Simulation summary

α-cristobalite SiO₂(101) surface with 4.9 single silanol groups per nm², band of the C-C stretch of CH3 bonded to C (the 3rd highest in wavenumber of 3 such; 2 modes per cell) at the reacting site after the step O-H* + Mo(NtBu)2(NMe2)2 → O-Mo(NtBu)2(NMe2)* + HNMe2, slab model with a cell area of 1.6 nm² / r²SCAN+rVV10 (remark: the product may have lower forms) / mean length of the bonds involved in the stretch 1.532 angstrom / longitudinal interatomic force constant (Cartesian IFC) of the bond 16.0 eV/Å² / assigned motion's contribution to the vibrational band 75 %